Calculated properties

r²SCAN gives tetragonal GaNbMn2 in P4/mmm, tetragonal a position of the reflectivity dip of 530 nm and a R at the reflectance dip of 47 %.
r²SCAN predicts that monoclinic Zn2PtBa2 in C2/m, monoclinic has a position of the reflectivity dip of 400 nm and a R at the reflectance dip of 36 %.
r²SCAN predicts that cubic InIrRuHf in F-43m, cubic has a position of the reflectivity dip of 470 nm and a R at the reflectance dip of 40 %.
r²SCAN gives tetragonal Bi2Sc4O in I4/mmm, tetragonal a position of the reflectivity dip of 600 nm and a R at the reflectance dip of 30 %.
r²SCAN gives orthorhombic AgMg5Ba6 in Cmmm, orthorhombic a position of the reflectivity dip of 700 nm and a R at the reflectance dip of 42 %.
r²SCAN predicts that hexagonal Zn2Ca2GeSi in P-6m2, hexagonal has a position of the reflectivity dip of 730 nm and a R at the reflectance dip of 49 %.
r²SCAN predicts that orthorhombic ordered Hf0.25Zr0.75 in Imm2, orthorhombic has a position of the reflectivity dip of 740 nm and a R at the reflectance dip of 59 %.
r²SCAN predicts that Sc4HfRu5 in P4/mmm has a position of the reflectivity dip of 690 nm and a R at the reflectance dip of 35 %.
r2SCAN+rVV10 predicts that trigonal La4As2Cl3 in P-3m1, trigonal has a position of the reflectivity dip of 630 nm and a R at the reflectance dip of 7 %.
r²SCAN predicts that orthorhombic PtPd5Sr4P6 in Immm, orthorhombic has a position of the reflectivity dip of 540 nm and a R at the reflectance dip of 35 %.
r²SCAN gives tetragonal TiLaPO in P4/nmm, tetragonal a position of the reflectivity dip of 620 nm and a R at the reflectance dip of 19 %.
r²SCAN gives CaLa5Au6 in Immm a position of the reflectivity dip of 720 nm and a R at the reflectance dip of 58 %.